{"formula": "Ru3In2Sb5", "sg": "I-43m", "case": "(100) surface", "xc": "r²SCAN+rVV10", "surface energy [J/m²]": 1.4}
{"formula": "Cu3HgZn2GaSiTe8", "sg": "P222", "xc": "r2SCAN", "lattice thermal conductivity along c at 300 K by the Boltzmann equation in r2SCAN [W/(m K)]": 2.66}
{"formula": "SrTeO3", "sg": "Pbca", "xc": "HSE06", "computed least direct gap [eV]": 4.53}
{"formula": "strontium nickel oxide (SrNiO3)", "sg": "C2/m", "case": "temperature: 300", "xc": "Boltzmann equation in r²SCAN+U+rVV10", "mean lattice thermal conductivity at 300 K by the Boltzmann equation in r2SCAN+U [W/(m K)]": 2.93, "lattice thermal conductivity in its worst direction at 300 K by the Boltzmann equation in r2SCAN+U [W/(m K)]": 2.55, "ratio of the best direction's lattice thermal conductivity to the worst's at 300 K by the Boltzmann equation in r2SCAN+U": 1.40, "mean width of the phonons, as a share of their frequency, at 300 K by the Boltzmann equation in r2SCAN+U [%]": 3.02, "share of the lattice thermal conductivity that is tunnelling between modes at 300 K by the Boltzmann equation in r2SCAN+U [%]": 18.10}
{"formula": "Ge3Si", "sg": "P3m1", "xc": "r2SCAN", "density [g/cm³]": 4.64, "energy above competing phases [meV/atom]": 25, "cohesive energy [eV/atom]": 4.05}
{"formula": "Se5S", "sg": "C2", "xc": "r²SCAN+D4", "computed band gap [eV]": 1.4}
{"formula": "hafnium zirconium carbide (Hf14Zr2C9)", "sg": "R-3m", "xc": "r2SCAN", "lowest plasma frequency of any direction [eV]": 1.43, "highest plasma frequency of any direction [eV]": 2.39, "resistivity times mean free path [10⁻¹⁶ Ω m²]": 30.0, "resistivity times mean free path, along the best axis [10⁻¹⁶ Ω m²]": 24.4, "resistivity times mean free path, along the worst axis [10⁻¹⁶ Ω m²]": 54.9, "root-mean-square Fermi velocity [10⁵ m/s]": 2.43}
{"formula": "GeAsH", "sg": "P3m1", "xc": "r²SCAN+rVV10 with independent particles and HSE06's gap, at 589 nm", "birefringence at 589 nm, if that lies below the direct gap": 0.769, "refractive index at 589 nm, if that lies below the direct gap": 3.00}
{"formula": "Y4C5", "sg": "Pbam", "case": "(201) surface", "xc": "r2SCAN", "work function [eV]": 2.4}
{"formula": "λ-LaBO3", "xc": "r2SCAN", "density [g/cm³]": 5.30, "energy above competing phases [meV/atom]": -69, "cohesive energy [eV/atom]": 7.07, "lab value": "LaBO3 (high-temperature monoclinic, P21/m): density 5.06 g/cm³ (directly measured density)"}
{"formula": "Be2Si5N8", "sg": "Pmn21", "xc": "r2SCAN", "formation energy [eV per atom]": -1.3}
{"formula": "La2IrTe", "sg": "R-3m", "xc": "r2SCAN", "shear modulus [GPa]": 30, "Young's modulus [GPa]": 78}
{"formula": "Al4As2S3", "sg": "Imm2", "xc": "r²SCAN+rVV10", "density [g/cm³]": 2.92, "energy above competing phases [meV/atom]": 38, "cohesive energy [eV/atom]": 4.30}
{"formula": "hafnium tungsten oxide (HfW2O8)", "sg": "C2/c", "xc": "HSE06", "formation energy [eV per atom]": -2.5}
{"formula": "Bi6Mo2TeO18", "sg": "Pc", "xc": "r2SCAN", "bulk modulus [GPa]": 52}
{"formula": "BaLaScZrO6", "sg": "P21/m", "xc": "LDA", "net magnetic moment [μB per atom]": 0.0}